Computed values

We ran optB88-vdW on Hf1 S2 Sn1 Te2 (space group P3m1) (ε_biax = +1% in the (0001) plane, all other strains zero) and found that its mean density of states in a window of roughly ±0.2 eV centred on EF is 0.255 states/eV per atom. When Ge2 Pb1 Si1 (space group P-4m2) (-1% biaxial strain parallel to (001)) is calculated with rev-vdW-DF2, the mean density of states in a window of roughly ±0.2 eV centred on EF is 0.131 states/eV per atom, the energy relative to the unstrained structure is 1.451 meV atom⁻¹ and the average of the two in-plane principal stresses (tension taken as positive) is -0.847 GPa. We ran DFT-PBE on Cd1 Cu1 S2 (space group P-4m2) (with the lattice vectors of CuZnS2) and found that its mean density of states in a window of roughly ±0.2 eV centred on EF is 0.654 states/eV per atom and its average band velocity magnitude at EF is 3.520 10⁵ m/s. We ran DFT-PBEsol on Pt4 Sr1 Zr1 (space group F-43m) (+1.5% biaxial strain parallel to (110)) and found that its mean density of states in a window of roughly ±0.2 eV centred on EF is 0.503 states/eV per atom, its energy relative to the unstrained structure is 4.584 meV atom⁻¹ and its average of the two in-plane principal stresses (tension taken as positive) is 2.467 GPa. We ran revPBE on In1 Pd1 Sn4 Y2 (space group P4/mmm) (uniaxial strain ε = +3% along [110]) and found that its mean density of states in a window of roughly ±0.2 eV centred on EF is 0.494 states/eV per atom. We ran PW91 on B2 C1 Li2 Y1 (space group I4/mmm) and found that its mean density of states in a window of roughly ±0.2 eV centred on EF is 0.323 states/eV per atom. When Cu1 Sb1 Te2 (space group R-3m) is calculated with DFT (r2SCAN), the mean density of states in a window of roughly ±0.2 eV centred on EF is 0.308 states/eV per atom and the average band velocity magnitude at EF is 8.147 10⁵ m/s. When dhcp La (space group P63/mmc) is calculated with DFT (LDA), the mean density of states in a window of roughly ±0.2 eV centred on EF is 1.558 states/eV per atom. We ran DFT-PBE on N2 Nb1 Ti1 (space group P-6m2) (with the lattice vectors of HfTiN2) and found that its mean density of states in a window of roughly ±0.2 eV centred on EF is 0.565 states/eV per atom and its average band velocity magnitude at EF is 3.428 10⁵ m/s. When Nb1 O6 Pb2 Zr1 (space group P4/mmm) is calculated with DFT-PBEsol, the mean density of states in a window of roughly ±0.2 eV centred on EF is 0.357 states/eV per atom. We ran rVV10 on Mn1 V1 (space group P-6m2) and found that its mean density of states in a window of roughly ±0.2 eV centred on EF is 1.743 states/eV per atom, its average band velocity magnitude at EF is 2.565 10⁵ m/s, its spin polarization near the Fermi level is -8.16 % and its highest spin moment of any atom is 1.390 μB. When Pt1 Se2 Ta1 Te2 (space group P2/m) is calculated with rev-vdW-DF2 (remark: doubtful: the average over energy may be far from the value at the Fermi level itself, and can even change the other way), the mean density of states in a window of roughly ±0.2 eV centred on EF is 0.611 states/eV per atom.